First-principles data

With ωB97X-D3(BJ), we obtain for gaseous HfF(OH)3⁺ (doublet, cation of: fluorotrihydroxohafnium) a widest O–Hf–O angle of 118 degrees.
Calculations on gaseous HfPh(OMe)3⁻ (doublet, anion of: trimethoxo(phenyl)hafnium) with ωB97X-D3(BJ) (remark: the ion is at best metastable) yield a widest O–Hf–O angle of 161 degrees.